First-principles data

ordered BeSi0.5Ge0.5As2 [I-4, #82] | PBE | E_f -0.19 eV atom⁻¹
TiMoTe3Se, 2D slab | PBE | E_f -0.47 eV atom⁻¹
ordered Sn0.5Ge0.5S2 [P2/m, #10] | LDA (remark: doubtful: it includes the strain energy of another functional's geometry) | E_f -0.42 eV atom⁻¹
PtNiGeSi [P21/m, #11] | PBE | E_f -0.49 eV atom⁻¹
WTiO4 [I-4m2] | PBEsol (remark: doubtful: it includes the strain energy of another functional's geometry) | E_f -2.49 eV atom⁻¹
ScInAlN3 [P3m1, #156] | PBEsol | E_f -0.98 eV atom⁻¹
Cu4SnN4 [P-43m] | PBE | E_f 0.76 eV atom⁻¹
In3Ga3SbP5 [P31m, #157] | PET-OMat-S+D3(BJ) (machine-learned potential) | E_f -0.23 eV atom⁻¹
CaMgSi [Pnma] | r2SCAN+D3(BJ) (remark: doubtful: it includes the strain energy of another functional's geometry) | E_f -0.52 eV atom⁻¹
CoNiZrTiO6 [R3] | PBEsol | E_f -2.16 eV atom⁻¹
In3NPAs [P3m1] | LDA (remark: doubtful: it includes the strain energy of another functional's geometry) | E_f -0.02 eV atom⁻¹
K4PtNiH4 [P4/mmm, #123] | WC (remark: doubtful: it includes the strain energy of another functional's geometry) | E_f -0.13 eV atom⁻¹
GaAl2N3 [Cm, #8] | PET-OMat-S (machine-learned potential) | E_f -1.15 eV atom⁻¹
Zr4Ni3PdSn4 [P-43m] | r2SCAN | E_f -0.78 eV atom⁻¹
FeNbTe3 [P21/m], sheet, 1 layer | PBE+D3(BJ) | E_f -0.17 eV atom⁻¹
Ti3InO6 [R3, #146] | LDA (remark: doubtful: it includes the strain energy of another functional's geometry) | E_f -2.92 eV atom⁻¹
VCrAs2 [Pmc21, #26] | WC (remark: doubtful: it includes the strain energy of another functional's geometry) | E_f -0.37 eV atom⁻¹
YNbSe4 [P2/m, #10], 2D slab, 1 layer | PBE+D3(BJ) | E_f -0.99 eV atom⁻¹
lanthanum hexaboride [Pm-3m, #221] | PBE+D3 (remark: doubtful: it includes the strain energy of another functional's geometry) | E_f -0.55 eV atom⁻¹ [experiment: formation enthalpy = -400.4 kJ/mol (298 K, solution calorimetry in Pt)]
HfZrO4 [Pc] | MACE-MPA-0+D3(BJ) (machine-learned potential) | E_f -3.68 eV atom⁻¹
FeBi2Se4 [R-3m, #166] | LDA | E_f -0.20 eV atom⁻¹
V2RuCoGe2 [Pmn21, #31] | PW91 (remark: doubtful: it includes the strain energy of another functional's geometry) | E_f -0.21 eV atom⁻¹
ordered W0.5Mo0.5Si2 [P21/m, #11] | rSCAN (remark: doubtful: it includes the strain energy of another functional's geometry) | E_f -0.38 eV atom⁻¹
TiSnSSe3 [Pm, #6] | LDA (remark: doubtful: it includes the strain energy of another functional's geometry) | E_f -0.78 eV atom⁻¹